First-principles data

When a Ge–Ge defect pair (Ge_Si–Ge_Si) in quartz (SiO2) (P3221, trigonal) (charge -1, spin 1/2, about C1 symmetry, nucleus: O with 1 Si at 1.60 Å and 1 Ge at 1.75 Å, 3.31 Å from the atom with the most spin) is calculated with HSE06 (remark: this charge is never the stable one), the principal component of A(¹⁷O) with the smallest absolute value is -39.2 MHz, the ¹⁷O HFC principal value Aii (second largest in magnitude) is -39.6 MHz, the largest-magnitude principal value of the ¹⁷O hyperfine tensor is -45.5 MHz and the core spin-polarisation contribution to A_iso(¹⁷O) is 0.41 MHz.